LDA predicts that wurtzite Al0.75Sc0.25N with 16.7% Ga on the cation sublattice ((0001) thin film under -1% biaxial strain, one quasirandom Al28Sc12Ga8N48 supercell) (remark: the same calculation in r2SCAN+rVV10 missed its lab check) has an optical dielectric constant normal to the c-axis of 5.31 and an εzz^∞ (z ∥ c) of 5.56.
PBEsol predicts that a substitutional nitrogen atom neighboring a substitutional silicon atom in diamond-cubic germanium (at the measured lattice, charge +1, C3v symmetry, local vibrational mode: the 3rd highest of 4, shared by the defect's N and Si, 2-fold degenerate) has a harmonic wavenumber for a supercell of 64 lattice sites with single-k-point sampling of 308 cm-1.
B3LYP-D4/C-PCM gives the first transition state in the aqueous cleavage of the B-O bond of [B(OH)2F-OSiH3]⁻ (a cluster model of borosilicate glass) by OH⁻ (3 further explicit waters, etchant at 1 mol/L, dissociative path; at this point: B-O breaks) (remark: continuum solvation is poor at so high a charge) a B–O distance to the leaving group of 2.059 Å and a magnitude of the imaginary frequency ν‡ of 236 cm-1.
r2SCAN predicts that amorphous Ta4N5 (remark: not checked against measurements; a learned potential made the glass) has a density of 12.26 g/cm³ and a rough bulk modulus of 240 GPa.
CCSD(T)//ωB97X-D3(BJ) predicts that the gas-phase dissociative ionization e⁻ + AlH2(tBu) → AlH2 + tBu⁺ + 2 e⁻ (remark: not checked against measurements) has a thermochemical threshold at 0 K of 9.75 eV.
ωB97M-V//ωB97X-D3(BJ) gives the gas-phase dissociative electron attachment e⁻ + IrH2F2 → IrHF2⁻ + H (remark: not checked against measurements) a thermochemical threshold at 0 K of 0.10 eV.
rev-vdW-DF2//PBE0-D3(BJ) predicts that the gas-phase reaction Mo2O4I4 → 2 MoO2I2 (remark: not checked against measurements) has an enthalpy of dissociation at 298 K of 18.7 kJ mol⁻¹.
r²SCAN+rVV10 predicts that one H2 molecule in amorphous Si28B24N54C8H10 cell representing SiBCN with 8 at.% H (most favorable site in one cell, center to nearest glass atom 3.01 Å before insertion, shortest contact after insertion 2.64 Å for H–N, no thermal motion) (remark: the glass is a bond-switching model; for the intact gas, which may also react with the glass) has a harmonic wavenumber ν̃ of the highest-frequency guest mode in a rigid glass matrix of 4270 cm-1, a 2nd highest harmonic frequency of the guest (host atoms fixed) of 350 cm-1, a 3rd highest harmonic normal-mode frequency of the gas species with the glass network fixed of 330 cm-1, a harmonic vibrational frequency of the guest's 4th highest mode with the glass atoms frozen of 220 cm-1, a harmonic vibrational frequency of the guest's 5th highest mode with the glass atoms frozen of 190 cm-1 and a harmonic vibrational frequency of the guest's 6th highest mode with the glass atoms frozen of 120 cm-1.
r²SCAN+rVV10 predicts that a 5-layer stack of WSe2 in AbA CaC AbA BcB CaC stacking (anion positions in capital letters, lowest atomic plane first) (remark: not checked against measurements) has a conduction band minimum at 0.56 of the way along Γ–K relative to the top vacuum level of -3.913 eV, a layer-projected weight of the conduction band minimum (CBM) on layer 1 from the bottom of 14 %, a layer-projected weight of the conduction band minimum (CBM) on layer 2 from the bottom of 40 %, a layer-projected weight of the conduction band minimum (CBM) on layer 3 from the bottom of 31 %, a layer-projected weight of the conduction band minimum (CBM) on layer 4 from the bottom of 12 % and a layer-projected weight of the conduction band minimum (CBM) on layer 5 from the bottom of 2 %.
r²SCAN + SOC + Boltzmann transport with a constant mean free path predicts that Sc2Ni2Sn (P4/mbm) (at the r2SCAN equilibrium geometry) (remark: the same calculation in r2SCAN missed its lab check; the mean Hall coefficient's sign depends on the scattering that is assumed; so anisotropic that a polycrystal's value can lie far from the mean) has a weak-field ordinary Hall coefficient at 295 K with the magnetic field along the a axis of -0.322 ×10⁻¹⁰ m³/C, an initial slope dρ_H/dB of the ordinary Hall resistivity at 295 K for B ∥ c (negative if electron-like) of -5.31 ×10⁻¹⁰ m³/C and an ordinary RH at 295 K (low-field limit, directional average, negative if electron-like) of -1.99 ×10⁻¹⁰ m³/C.
HSE06 ΔSCF on r²SCAN geometries gives a tin-on-zinc substitution neighboring a tin-on-zinc substitution in zincite (zinc(II) oxide) (charge +2, atom: Sn with 4 O at 2.02 to 2.15 Å, part of the defect) (remark: such values missed their lab check, which had only other elements) a Sn 3d XPS chemical shift vs. Sn on the Zn site (q = +2) of -1.13 eV.
r²SCAN+rVV10 predicts that a Pca2_1 HfO2 (011) slab in vacuum (8 cation layers) (polar axis [001], HCl-covered surfaces (3 HCl/37 Å² each)) (remark: not checked against measurements; it may have no barrier to the lower form; only metastable) has a mean length of the bonds from OH to its 3 coordinating metal ions at the positive polar termination of 2.22 Å, a mean atoms-in-molecules (AIM) charge of OH shared by 3 cations on the positively poled face of -0.67 e, an average length of the bond from H2O to its 1 coordinating metal ion at the positive polar termination of 2.13 Å and a mean Bader charge on H2O bonded to 1 cation at the positive polar face of 0.00 e.
r2SCAN gives a silicon-on-indium substitution in CuAu-I ordered InGaAs2 (P-4m2) (In and Ga in alternate (001) planes (the real alloy is mostly random), charge +1, atom: Si with 4 As at 2.41 Å, part of the defect) a ground-state q_Bader(Si) of 1.09 e.
harmonic transition-state theory on optB88-vdW//rev-vdW-DF2 gives the reaction Ru(dmbd)(CO)3* → Ru(CO)3* + dmbd* on Ru(10-11) (dmbd: 2,3-dimethylbutadiene) (remark: the same calculation in rev-vdW-DF2 missed its lab check on barriers; a ligand is bound by another atom than usual; it probably has a faster way to split; only an estimate, as no saddle converged) a base-10 logarithm of the per-site reverse rate constant in s⁻¹ at 300 °C and unit coverages of 6.2.
r2SCAN predicts that an extra Al atom in amorphous SiO2 of ordinary density, built by bond switching (charge +2, Fermi level at mid-gap, mean over cells' lowest sites) (remark: not checked against measurements; the glass is a bond-switching model) has an insertion energy relative to bulk Al of 2.63 eV and an E_sol vs. isolated Al atom of -0.95 eV.
scalar-relativistic ωB97M-V gives an isolated pair of neutral Si and I atoms (lowest electronic state found, head-on collision, by centre-of-mass energy) (remark: not checked against measurements) a distance of closest approach at 1000 eV of 0.562 Å and a distance of closest approach at 3000 eV of 0.3767 Å.
r²SCAN+rVV10 gives Al adatom on free-standing graphene with a 21.8° tilt grain boundary of pentagon-heptagon pairs (as adsorbed) a QB(Al) of 0.84 e and a nearest-neighbor Al–C distance of 2.38 Å.
ωB97M-V/SMD//B3LYP-D4 with no outer waters predicts that the aqueous species Sc(NO3)(H2O)5²⁺ (pentagonal bipyramidal, singlet, ligand bound by 2 O; ligand, in any protonation state: nitrate) has a Wiberg index of the scandium–oxygen bond to the ligand of 0.31, a WBI_min(Sc–OH2) of 0.33 and a largest Sc–water Wiberg bond order of 0.39.
r²SCAN ΔSCF predicts that an O atom (of a hydroxyl; neighbours Ga at 1.93 Å (which has 4 O), In at 2.28 Å (6 O); H at 1.010 Å; 1.01 Å from the defect) at interstitial H (charge +1; as a hydroxyl; nearest metals Ga at 2.4 Å, In at 2.7 Å, Ga at 2.8 Å, In at 2.8 Å and In at 2.8 Å) in a-In–Ga–Zn–O with cation ratio In:Ga:Zn = 4:2:3 (remark: a learned potential made the glass; without the cell's charged background, about 0.2 eV higher per unit of positive charge) has an EB(O 1s) − ⟨EB(O 1s, defect-free film)⟩ of 1.49 eV.
RPBE//r²SCAN+rVV10 gives the removal of one surface atom as NO(g) on initially bare TiN(100), after replacing 11.2 N per nm² by 2 O each (periodic surface cell, 0.71 nm² in area) (remark: not checked against measurements; a rebuilt layer, which a real surface needn't reach; an upper bound; r2SCAN+rVV10's magnetism here may be an artefact) a ΔE_removal at the most favorable site found, with any ligands drawn from the surface of 8.03 eV.
r²SCAN+rVV10 gives the reaction O-TaCl4* + H2O → O-TaCl3(OH)* + HCl (co-reactant's ligand exchange; following O-H* + TaCl5 → O-TaCl4* + HCl; the grafted Ta is bonded to one O and one OH of the surface) on a-InGaZnO4 surface, OH coverage 6.9 nm⁻² (slab model with a 1.16 nm² lateral cell) (remark: one patch of a glass that a learned potential made) a zero-point energy correction to the transition-state energy relative to the separated reactants of 0.09 eV and a ZPE(separated products) − ZPE(separated reactants) of -0.07 eV.
HSE06 on r²SCAN geometries predicts that an interstitial Cs in OSG (SiCOH) (a quarter of bridging linkages CH2) (EF = (E_VBM + E_CBM)/2) (remark: not checked against measurements; the glass is a bond-switching model) has a ground-state charge state of 1 e.
r²SCAN with HSE06 band edges gives an arsenic-on-aluminum substitution in alpha-aluminium oxide (remark: the host's gap may be too narrow) a transition level (0/2+) above Ev of 3.67 eV, a transition level (0/2+) below Ec of 4.44 eV, an acceptor level (-/0) above Ev of 6.16 eV, an acceptor level (-/0) below Ec of 1.95 eV, a double acceptor level (2-/-) above Ev of 6.63 eV and a double acceptor level (2-/-) below Ec of 1.48 eV.
PBEsol on HSE06 geometries predicts that interstitial nitrogen neighboring interstitial nitrogen in 4H-carborundum (P63mc) (spin-1/2 defect in the -1 charge state, near-C1 symmetry, 4H host) (remark: this charge is never the stable one) has a total net spin on carbon atoms of 0.40 electrons, a total net spin on nitrogen atoms of 0.38 electrons and a total net spin on silicon atoms of 0.22 electrons.